First-principles data

- phosphorus–oxygen bond rupture in a cluster model of P2O5–SiO2 glass, PO(OH)<sub>2</sub>-OPO(OH)<sub>2</sub>, on reaction with H<sub>3</sub>PO<sub>4</sub> in aqueous media, 3 further explicit waters, etchant at 1 mol/L, associative path: r2SCAN-D4/SMD//B3LYP-D4 (remark: this method missed its lab check; the change with temperature is unreliable) log10 of the pseudo-first-order Eyring rate constant per bond in s⁻¹ at 80 °C and 1 mol/L etchant -3.6, log10 of the pseudo-first-order Eyring rate constant per bond in s⁻¹ at 160 °C and 1 mol/L etchant -0.6
- the aqueous oxidation of the Ge-Si bond of GeH(SiH3)(OH)-SiH3 (a cluster model of SiGe) by H2SO5, 3 further explicit waters, etchant at 1 mol/L, its parts already together, one-step oxidation: r2SCAN-D4/SMD//B3LYP-D4 (remark: this method missed its lab check; the change with temperature is unreliable; ωB97M-V's barriers for Ge and SiGe are far above those from measured etch rates) log10 of the Eyring rate constant per bond (s⁻¹) at 80 °C and 1 M preassociated etchant 3.2, log10 of the Eyring rate constant per bond (s⁻¹) at 130 °C and 1 M preassociated etchant 3.2